First-principles data

Q: What does HSE06+SOC give for electrons in Sr4Al6O12(SO4) (I-43m)?
A: The thermopower S with 1e+18 carriers/cm³ at 900 K is -548 uV/K, the thermopower S with 1e+19 carriers/cm³ at 900 K is -351 uV/K and the thermopower S with 1e+20 carriers/cm³ at 900 K is -166 uV/K.

Task: estimate the DFT (r2SCAN) result for Sr4RhO6 (strontium rhodium oxide) (R-3c, no. 167).
Answer: mean on-site interatomic force constant (IFC) for Sr 122 N/m, mean on-site interatomic force constant (IFC) for Rh 492 N/m and mean on-site interatomic force constant (IFC) for O 135 N/m

Q: What does DFT (r2SCAN) give for the Nb-Ni-Ru-Sn compound Nb2NiRuSn2 (I-42d, no. 122) (600 K)?
A: The κL along a is 6.7 W m-1 K-1, the κ_lat (b axis) is 6.7 W m-1 K-1 and the κph ∥ c is 6.1 W m-1 K-1.

Q: What does r2SCAN+U give for NaCrF4 (sodium chromium fluoride) (P21/c, no. 14)?
A: The cV(298 K) is 0.818 J/(g K).

Task: estimate the DFT (r2SCAN) result for C49 zirconium disilicide.
Answer: direction-averaged coefficient of linear thermal expansion (CLTE) at 300 K 8.5 10⁻⁶/K, average linear thermal expansion coefficient between 300 and 1000 K 9.4 10⁻⁶/K, direction-averaged linear thermal expansivity at 300 K from a full quasi-harmonic calculation 8.8 10⁻⁶/K, electronic contribution to the thermal expansion coefficient 0.1 10⁻⁶/K, mean Gruneisen coefficient γ(300 K) 1.48 and (∂P/∂T)_V at 300 K 3.2 MPa/K
As measured, it has a linear thermal expansion coefficient of 8.7 10⁻⁶/K (orthorhombic, 273 to 1273 K).

Task: estimate the hybrid DFT (HSE06) result for NdP3O9·3H2O (P-6).
Answer: optical dielectric constant 2.46, index of refraction 1.57, birefringence δ 0.048, reflectance in the transparent region below the gap 0.049 and high-frequency polarizability α∞ 18.3 Å³ per formula unit

Q: What does r2SCAN+SOC give for mobile holes (h⁺) in Ta3S2 (tantalum sulfide) (Aem2, no. 39) (remark: The undoped crystal's own electrons and holes change the coefficient by 10 μV/K or more up to 10²⁰ per cm³ at 300 K, up to 10²⁰ at 600 K and up to 10²¹ at 900 K, and the second set's often at heavier doping and lower temperature too. Those values hang on the overlap, and on giving electrons and holes the same relaxation time. r2SCAN can close a real gap. HSE06 gives these bands no gap)?
A: The thermopower S with 1e+18 carriers/cm³ at 900 K is 14 uV/K, the thermopower S with 1e+19 carriers/cm³ at 900 K is 15 uV/K, the thermopower S with 1e+20 carriers/cm³ at 900 K is 31 uV/K and the thermopower S with 1e+21 carriers/cm³ at 900 K is 81 uV/K.

Task: estimate the DFT (r2SCAN) result for ZnPd2PtO6 (zinc palladium platinum oxide) (Cmmm, no. 65).
Answer: average phonon wavenumber 381 cm⁻¹, first-moment Debye temperature 731 K, widest phononic band gap 0 cm⁻¹, zero-point energy 70.9 meV atom⁻¹ and cV(298 K) 0.324 J/(g K)